Calculated properties

Formula & Symmetry & expt. & Theory & Remark & Enthalpy of formation [eV atom⁻¹] \\
\hline
Cs$_{3}$H$_{2}$F & Cmmm & - & PBEsol & - & -1.02 \\
Cr$_{2}$TaWN$_{4}$ & P3m1 & - & PET-OMat-S (machine-learned potential) & - & -0.51 \\
Cd$_{2}$HgZnTe$_{4}$ & Cm & - & WC & doubtful: it includes the strain energy of another functional's geometry & -0.21 \\
Sn$_{2}$Nb$_{2}$O$_{7}$ & C2/m & - & LDA & - & -2.54 \\
Sc2CoSiGe & C2/m & - & SevenNet-l3i5 (machine-learned potential) & - & -0.87 \\
sodium hydrogen sulfide & P2$_{1}$/m & NaHS (R-3m): formation enthalpy = -56.5 kcal/mol, or -0.817 eV/atom (298 K) & RPA@r2SCAN & doubtful: it includes the strain energy of another functional's geometry & -0.89 \\
Ga5Al2N5Sb2 & R3m & - & PBEsol & - & -0.46 \\
Sn3PtS3Se5 & P3m1 & - & HSE06 & doubtful: it includes the strain energy of another functional's geometry & -0.38 \\
Ta$_{3}$PbC & Cmcm & - & HSE06 & - & -0.20 \\
HfZrW2C2N2 & C2/m & - & r²SCAN & - & -0.62 \\
CdPb4SSe4 & I4/m & - & rSCAN & doubtful: it includes the strain energy of another functional's geometry & -0.67 \\
Y$_{5}$Zn$_{3}$ & P6$_{3}$/mcm & - & OFR2 & doubtful: it includes the strain energy of another functional's geometry & -0.20 \\
TiGeSeTe$_{3}$ & Cmc2$_{1}$ & - & rev-vdW-DF2 & - & -0.46 \\
HfAg$_{3}$ & Pm$\bar{3}$m & - & r²SCAN & - & 0.25 \\
BiTeS & C2/m & - & rVV10 & doubtful: it includes the strain energy of another functional's geometry & -0.28 \\
Sc$_{2}$Ag$_{2}$Cu$_{2}$InSn & P$\bar{4}$m2 & - & r²SCAN & - & -0.32 \\
BaHg2 & Imma & - & PET-MAD-S 1.6 (machine-learned potential) & - & -0.57 \\
La$_{3}$Cu$_{2}$Li$_{4}$ & C2/m & - & PBEsol & - & 0.05 \\
Nb$_{4}$C$_{3}$P & R$\bar{3}$m & - & PBEsol & - & -0.67 \\
Sr$_{5}$N$_{2}$Se$_{2}$ & C2/m & - & HSE06 & - & -1.22 \\
Cs$_{4}$RhO$_{4}$ & C2/m & - & PBEsol & - & -1.19 \\
P$_{2}$S$_{7}$ & P$\bar{1}$ & - & SG4 & doubtful: it includes the strain energy of another functional's geometry & -0.11 \\
Au6In2Ge & C2/m & - & SG4 & doubtful: it includes the strain energy of another functional's geometry & -0.08 \\
Al8As7Sb & I-42m & - & r2SCAN+rVV10 & doubtful: it includes the strain energy of another functional's geometry & -0.55 \\